NHNH_ad → 2 NH_ad on Mo(110) was studied in harmonic transition-state theory on optB88-vdW//rev-vdW-DF2 (remark: the same calculation in rev-vdW-DF2 missed its lab check on barriers), where its log10 k<sub>f</sub>(200 °C) in s⁻¹ equals 11.8, its log10 k<sub>f</sub>(300 °C) in s⁻¹ equals 12.1, its log10 k<sub>f</sub>(400 °C) in s⁻¹ equals 12.3, its log10 of the backward rate constant in site⁻¹ s⁻¹ at 300 °C and unit coverages equals -10.4 and its log10 of the probability of reaction per surface impingement from the gas at 300 °C equals 0.0. Within harmonic transition-state theory on r2SCAN+rVV10//rev-vdW-DF2, EtCp* → cyclo[C(CHCH<sub>3</sub>)CHCHCHCH]* + H* on Ru(10-11) (remark: the same calculation in rev-vdW-DF2 missed its lab check on barriers) is found to have a log10 k<sub>f</sub>(200 °C) in s⁻¹ of 13.0, a log10 k<sub>f</sub>(300 °C) in s⁻¹ of 13.1, a log10 k<sub>f</sub>(400 °C) in s⁻¹ of 13.1 and a log10 of the backward rate constant in site⁻¹ s⁻¹ at 300 °C and unit coverages of 5.9.